Computed values

compound  space group  system  functional  formation energy with Fermi level in mid gap [eV]
MgSeO₃  Pnma, no. 62  N_O, site 4c at 0.07 0.25 0.82, in the growth that favours it most  r²SCAN with HSE06 band edges  3.27